Calculated properties

GGA-PBEsol gives orthorhombic ZrTiTa2N4 (space group Pmm2) a ΔHf of -1.58 eV per atom.

GGA-PBEsol gives monoclinic Ag2ZnSnSe2Te2 (space group C2) a ΔHf of -0.22 eV per atom.

rev-vdW-DF2 predicts that hexagonal LaHI2 (space group P6_3/mmc) has a ΔHf of -1.58 eV per atom.

HSE gives tetragonal Cu2MgCl4 (space group I-42m) a ΔHf of -1.18 eV per atom.

HSE06+D3(BJ) predicts that triclinic C26H10N4Te4 (space group P-1) (remark: doubtful: it includes the strain energy of another functional's geometry) has a ΔHf of 0.31 eV per atom.

LDA predicts that CAl4I6O (space group R3m) (remark: doubtful: it includes the strain energy of another functional's geometry) has a ΔHf of -0.56 eV per atom.

HSE gives tetragonal HfZr4Zn (space group P4/mmm) (remark: doubtful: it includes the strain energy of another functional's geometry) a ΔHf of -0.02 eV per atom.

r2SCAN+SOC gives trigonal Sr2In6Sn (space group P-3m1) a ΔHf of -0.40 eV per atom.

OFR2 gives tetragonal Sc2Pt8P (space group P4/mmm) a ΔHf of -0.95 eV per atom.

SCAN+rVV10 gives cubic Rb2LiNF6 (space group Fm-3m) a ΔHf of -1.81 eV per atom.

r²SCAN gives AgAsF4 (space group P4/mmm) a ΔHf of -1.65 eV per atom.

GGA-PBEsol predicts that orthorhombic Mn2Pt3Au3 (space group Pmmm) has a ΔHf of -0.18 eV per atom.

rev-vdW-DF2 gives orthorhombic TiPtO4 (space group Imm2) a ΔHf of -1.94 eV per atom.

GGA-PBEsol gives LaY5IrSe2 (space group Amm2) a ΔHf of -0.94 eV per atom.

MACE-MPA-0 (machine-learned potential) predicts that tetragonal TaTiSi (space group P4/nmm) has a ΔHf of -0.52 eV per atom.

PET-OMat-S (machine-learned potential) gives tetragonal NbW5Mo2 (space group P4_2/mmc) a ΔHf of -0.03 eV per atom.

r²SCAN predicts that orthorhombic LaCo (space group Cmcm) has a ΔHf of 0.08 eV per atom.

GGA-PBEsol predicts that monoclinic Ti2Nb2Cr6CoNi (space group P2/m) has a ΔHf of -0.11 eV per atom.

HSE predicts that HfTa2C (space group Cmmm) (remark: doubtful: it includes the strain energy of another functional's geometry) has a ΔHf of -0.54 eV per atom.

PBE+U gives monoclinic CsCrV2O7 (space group P2/c) a ΔHf of -2.37 eV per atom.

PET-MAD-S 1.6+D3(BJ) (machine-learned potential) gives HfTe5 (space group Cmcm) a ΔHf of -0.51 eV per atom.

LDA gives rhombohedral ZnSe (space group R-3m) (remark: doubtful: it includes the strain energy of another functional's geometry) a ΔHf of -0.52 eV per atom. In the lab, ZnSe (F-43m) shows a formation enthalpy of -163 kJ/mol.

r²SCAN predicts that tetragonal BeCu2PbTe4 (space group I-4) has a ΔHf of -0.21 eV per atom.

PBEsol+D3 gives tetragonal ordered Al0.8Ga0.2N (space group I-4) a ΔHf of -1.51 eV per atom.

HSE gives trigonal Al6P2AsSb3 (space group P3m1) a ΔHf of -0.41 eV per atom.

PET-OMAD-S (machine-learned potential) gives orthorhombic Mg2Si3 (space group Pnnm) a ΔHf of 0.20 eV per atom.

HSE predicts that hexagonal La12NiAuIn4 (space group P-62m) has a ΔHf of -0.43 eV per atom.

GGA-PBEsol gives monoclinic SrP (space group C2/m) a ΔHf of -0.87 eV per atom.

SCAN+rVV10 predicts that VZr2Pt2S10 (space group P-3m1) (remark: doubtful: it includes the strain energy of another functional's geometry) has a ΔHf of -1.15 eV per atom.

r2SCAN+D3(BJ) gives monoclinic C13H10N4Se5 (space group C2) a ΔHf of 0.13 eV per atom.

GGA-PBEsol gives triclinic MgSiAsP (space group P1) (P1 site ordering, fraction of unlike pairs = 58%) a ΔHf of -0.35 eV per atom.

GGA-PBEsol gives tetragonal ZrFeSi (space group P4/nmm) a ΔHf of -0.82 eV per atom.